2H-MoS₂, Se(S)–Hᵢ center, 2H phase, experimental lattice parameters, -1 charge state, Cs symmetry
functional: GGA-PBEsol
H–S bond length at the defect: 1.503 Å